Computed values

1. Cd3S2Se in P3m1, at 3 GPa: PET-OMat-S (machine-learned potential) volume 25.9 Å³/atom
2. titanium tungsten aluminum carbide TiW3Al2C2 in P-6m2, #187: MACE-MPA-0 (machine-learned potential) volume 13.4 Å³/atom
3. indium gallium arsenide In3Ga2As5 in Cm, #8, -1% (100) biaxial strain: PBE volume 26.8 Å³/atom
4. AgCuAu2Sn2 in Cmcm, +2.4% biaxial strain in the (001) plane: r2SCAN volume 19.6 Å³/atom
5. tin zinc sulfide SnZnS2 in R3m, #160, +1.2% (0001) biaxial strain: LDA volume 23.3 Å³/atom
6. TiNbAlC in P-3m1: PBEsol volume 14.0 Å³/atom
7. Au2NiSn3 in R-3c: PBE volume 21.6 Å³/atom
8. lead zirconium tin oxide Pb2ZrSnO6 in Amm2, #38, -1% (100) biaxial strain: r2SCAN volume 14.1 Å³/atom